Computed values

crystal & case & theory & perpendicular kinetic energy E⊥ of Si2HF3 at 10.3 fs [eV] & perpendicular kinetic energy E⊥ of Si2HF3 at 20.8 fs [eV] & perpendicular kinetic energy E⊥ of Si2HF3 at 31.3 fs [eV] & perpendicular kinetic energy E⊥ of Si2HF3 at 41.8 fs [eV] & perpendicular kinetic energy E⊥ of Si2HF3 at 55.3 fs [eV] & perpendicular kinetic energy E⊥ of Si2HF3 at 67.3 fs [eV] \\
\hline
Si(111), with one H on each top Si atom, then modified (added HF: 2.6 per nm²) & recoil ejection of Si2HF3 from the surface, kick along the outward normal to the group Si2HF3 as a whole, which has 2 Si-Si bonds to the surface and whose Si lies 2.96 Å below the highest atom, 1.15 nm² cell at 0 K, one trajectory after a recoil of 15.97 eV & r2SCAN molecular dynamics & 15.28 & 13.76 & 12.12 & 10.61 & 9.13 & 8.35 \\